DFT results

r2SCAN meta-GGA run on Sc2Co3Ru (P63/mmc) finished: total magnetic moment per atom = 0.70 Bohr magnetons per atom